DFT results

| Crystal | Space group | System | Theory | Result |
|---|---|---|---|---|
| TlAuO₂ | R3̄m | - | GGA-PBEsol | enthalpy of formation -0.4 eV/atom |
| ScTi₁₅N₈ | Imm2 | compare: mixture | LDA | V_LDA 11.90 Å3/atom; energy of formation ΔE_f (DFT-LDA) -1.592 eV/atom |